Simulation summary

* La on Si's site near the interface of nitrided SiO2 on the polar faces of 4H-SiC, d = 2.9 Å into 4H-SiC, interface 1, 4H-SiC (0001) (Si face)/nitrided SiO2: r²SCAN (remark: one site in one model; a metastable level in HSE06) transition level above valence band of 4H-SiC (+1/0) 0.13 eV
* C dangling bond (backed by three Si) with added SH near the interface of Al2O3 on 4H-SiC(0001), in the 4H-SiC, 1.1 Å away from interface 2 with Al2O3, C face (000-1): HISS (remark: one site in one model; the glass itself may hold the carrier; a lower structure may be missing; the passivant doesn't stay bonded at the defect; the defect moves or rebonds away from this site; its depth differs with its charge; the same calculation in HSE06 missed its lab check) transition level above valence band of 4H-SiC (-1/-2) 3.37 eV